DFT results

ordered Mg₀.₂₅Cd₀.₇₅O (Pmn2₁), (010) surface, slab: large by the study of adsorption in HSE06+D4 (starting from r²SCAN's structures) (remark: at this coverage) => adsorption energy of H by HSE06+D4 -0.68 eV
Bi₄Y₂O₈Te (P4/mmm) by r²SCAN+rVV10 => volume 19.1 Å³/atom
AlHg₈Si₂AsTe₁₆ (P4̄) by r²SCAN+rVV10 => net magnetic moment 0.00 μB/atom
Zr₉Li₁₇N₁₇ (P3m1) by r²SCANh => volume 10.5 Å³/atom
Bi₃Sn₃W₂₃ (P4mm), metal: Li, role: anode by r²SCAN+rVV10 => mean voltage with Li down to 0.05 V 0.62 V, capacity for Li down to 0.05 V 112 mAh/g, change of volume with Li down to 0.05 V 60 %
Dy₃CdO₂B₂H₈Br₄F (P3) by r²SCAN+rVV10 (remark: 4f levels left out) => computed least direct gap 4.02 eV
yttrium oxyhydroxide (YO(OH)) (I4/m) by HSE06 => computed band gap 4.68 eV
Ni₅GeTe₂ (I4/mmm) by r2SCAN => net magnetic moment 0.00 μB/atom
Ba₃O₂ (I4₁md) by r²SCAN+rVV10 => formation energy -2.18 eV/atom
Ir₂OsTa (P4/mmm) by r2SCAN => density 21.17 g/cm³, energy above competing phases 0 meV/atom, cohesive energy 8.15 eV/atom, states at Fermi level 0.55 per eV per atom
VZr₂Si₂ (P4/mbm), (310) surface by r2SCAN => surface energy 2.08 J/m2
Al₇Pd₁₆Hf₆ (Fm3̄m) by r2SCAN => net magnetic moment 0.00 μB/atom
LiV3O4 (R-3m) by r2SCAN => net magnetic moment 0.00 μB/atom
half-Heusler lithium zinc arsenide (F4̄3m) by HSE06 => computed least direct gap 1.59 eV, computed band gap with spin-orbit coupling 1.49 eV; vs measured: band gap = 1.5 eV (direct), band gap = 1.51 eV
Li9Co8Al19 (P-31m), (0001) surface, no spin by r2SCAN => surface energy 1.37 J/m2
Ba3Pd2Te (Pmmn) by r²SCAN+rVV10 => bulk modulus 29 GPa
Au₂SiO₃ (C2/c), (100) surface by r2SCAN => surface energy 0.58 J/m2
WSnCu₆S₈ (P4̄m2) by the study of doping limits (r²SCAN, against HSE06's band edges) => n-type doping limit below the conduction-band bottom -0.07 eV, p-type doping limit above the valence-band top 0.16 eV
ZnCdMgAs₂ (P4₂/nmc) by r2SCAN => volume 23.2 Å³/atom
Nb₃ScC₄ (Cmmm), (201) surface by the study of adsorption in HSE06+D4 (starting from r²SCAN's structures) => adsorption energy of H by HSE06+D4 -0.45 eV
D022 titanium trialuminide (I4/mmm), (101) surface by r2SCAN => surface energy 1.88 J/m2
Cs₇SiAs₇SeS₁₄ (P1) by r²SCAN+rVV10 => computed band gap 2.11 eV
WTaHf₃Si₃N (P6̄c2), (112̄2) surface by r2SCAN => surface energy 2.24 J/m2
CaCuN (P42/mmc) by r2SCAN => density 4.31 g/cm³, energy above competing phases -62 meV/atom, cohesive energy 4.25 eV/atom